Simulation summary

[rev-vdW-DF2] (101)-oriented α-cristobalite SiO2 with 2.4 O–TMS and 2.4 OH surface groups per 100 Å², band of the rock of CH3 bonded to Si (mixed with the antisymmetric Si-C stretch of CH3 bonded to Si; the 3rd highest in wavenumber of 3 such; 2 modes per cell) at the reacting site after the step O-H* + SiMe3(NMe2) → O-SiMe3* + HNMe2, in-plane cell area of 1.6 nm² (remark: such values missed their lab check in r2SCAN+rVV10; one of several forms of this termination; the product may have lower forms; less sure, as it couples to atoms that were held): harmonic freq. (intensity-weighted avg.) = 668 1/cm
[r2SCAN+rVV10] a-InGaZnO4 (6.9 OH/nm²), band of the bend of OH bonded to Ga and In (the 4th highest in wavenumber of 4 such; one mode per cell) at the reacting site before the step O-H* + MoO2Cl2 → O-MoO2Cl* + HCl, in-plane cell area of 1.2 nm² (remark: such values missed their lab check in r2SCAN+rVV10; one small patch, and a learned potential made the glass; less sure, as it couples to atoms that were held): harmonic vibrational wavenumber ν̃ = 392 1/cm, ω_harm (D in place of H) = 316 1/cm